Simulation summary

| compound | symmetry | method | bulk elastic modulus [GPa] |
|---|---|---|---|
| BiZn4KO3 | P-6m2, No. 187 | MACE-MPA-0 (machine-learned potential) | 44 |
| GeSc2Te4 | Cccm, No. 66 | PET-OMat-S (machine-learned potential) | 46 |
| Zn3Mg2O5 | Imm2, No. 44 | PBEsol | 135 |
| KCrSSe | R3m | PET-OMat-S (machine-learned potential) | 49 |
| NbTaAl2O8 | Cm, No. 8 | MACE-MPA-0 (machine-learned potential) | 167 |
| In2CuAg5 | Pmm2, No. 25 | PET-MAD-S 1.6 (machine-learned potential) | 82 |
| SiGe | P63/mmc | GFN1-xTB (tight binding) | 104 |
| MoWTe4 | P-6m2, No. 187 | optB88-vdW | 37 |